r2SCAN+rVV10 with HSE06 band edges gives Im-3m W(110) on P-6m2 InSe(0001) (remark: this method failed a lab check: a barrier's change between two metals on one substrate) an electron barrier of 0.792 eV and a hole barrier of 0.310 eV. r2SCAN+rVV10 predicts that the copper(111)/lithium oxide (111) interface has a spacing of 2.51 Å. r2SCAN+rVV10 with HSE06 band edges gives Pnma Sb2S3(101) on Cc Cu2GeS3(010) a valence offset (film less substrate) of -1.02 eV and a conduction offset (film less substrate) of -0.461 eV. r2SCAN+rVV10 predicts that cubic scandium nitride (100) on a monoclinic Zn3Mo2O9(10-2) substrate has a work of separation of 1.09 J/m², a shortest distance across of 2.00 Å and an interface dipole of -1.84 eV. r2SCAN+rVV10 predicts that cubic zinc thioaluminate (100) on a rhombohedral tellurium trioxide (01-12) substrate has a work of separation of 2.07 J/m², a shortest distance across of 1.76 Å and an interface dipole of -0.904 eV. r2SCAN+rVV10 gives Fm-3m Xe(100) on Fm-3m ScN(100) a work of separation of 0.202 J/m², a shortest distance across of 3.43 Å and an interface dipole of -0.512 eV. HSE06+SOC predicts that the junction between AlAs0.5625P0.4375 and Al0.375Ga0.625As0.9375Sb0.0625 on GaAs(110) has an electron barrier from the first layer into the second of 0.327 eV, a hole barrier from the first layer into the second of -0.653 eV, a calculated first layer's gap of 1.99 eV and a calculated second layer's gap of 1.66 eV. r2SCAN+rVV10 with HSE06 band edges predicts that P4/mmm PdHg(110) on C2/m SrBi2O4(100) (remark: this method failed a lab check: a barrier's change between two metals on one substrate) has an electron barrier of 1.44 eV and a hole barrier of 2.10 eV. r2SCAN+rVV10 with HSE06 band edges gives 1L-tin monosulfide/1L-Mo0.5W0.5S2 an electron barrier from the lower sheet into the upper of 0.932 eV. r2SCAN+rVV10 predicts that monoclinic Bi2In4S9(001) on a cubic indium antimonide (110) substrate has a work of separation of 0.537 J/m², a shortest distance across of 2.47 Å and an interface dipole of 0.510 eV. r2SCAN+rVV10 with HSE06 band edges predicts that the tetragonal strontium orthotitanate (001)/cubic zinc aluminate (100) heterojunction has a valence offset (film less substrate) of 2.58 eV and a conduction offset (film less substrate) of 0.0768 eV. r2SCAN+rVV10 predicts that orthorhombic CsCuO(100) on a rhombohedral alumina(01-12) substrate has a work of separation of 0.914 J/m², a shortest distance across of 1.96 Å and an interface dipole of -2.87 eV. r2SCAN+rVV10 gives orthorhombic tantalum(V) nitride (001) on a cubic rubidium fluoride (100) substrate a work of separation of 1.03 J/m², a shortest distance across of 2.06 Å and an interface dipole of 2.36 eV. r2SCAN+rVV10 with HSE06 band edges gives the rhombohedral calcium cyanamide (01-12)/monoclinic dicopper tin trisulfide (010) heterojunction a valence offset (film less substrate) of -2.06 eV and a conduction offset (film less substrate) of 2.20 eV. r2SCAN+rVV10 with HSE06 band edges predicts that 1L-WTeS/1L-tin selenide (remark: this method failed a lab check: barrier for holes) has a hole barrier from the lower sheet into the upper of 1.20 eV. r2SCAN+rVV10 gives P-3m1 BaMg2As2(0001) on Fd-3m Si(100), fit 3 a work of separation of 1.25 J/m², a shortest distance across of 2.43 Å and an interface dipole of -1.52 eV.